- ferroelectric LiTaO<sub>3</sub> (R3c), neutral Li self-interstitial, 40 atoms per supercell, pure elements as reference: MACE-MPA-0 (machine-learned potential) defect formation energy -0.49 eV
- ordered Si<sub>1.5</sub>Ge<sub>1.5</sub>N<sub>4</sub> (Pm), neutral Si on the Ge site (site 2 of 3), 28 atoms per supercell, pure elements as reference: PET-OMat-S (machine-learned potential) defect formation energy -2.49 eV